First-principles data

adsorbed Al cluster of size n = 4 on Co(0001), before reaction with the surface
functional: r²SCAN+rVV10
remark: this method missed its lab check; a larger cell may hold a lower, longer shape
energy of the heaped or upright form less the flat-lying form: 0.92 eV

gaseous SnCl3(NEt2), name: trichloro(diethylamido)tin
functional: B2GP-PLYP-D3(BJ)//ωB97X-D3(BJ)
remark: not checked against measurements; the ion is at best metastable
adiabatic ionization energy: 8.14 eV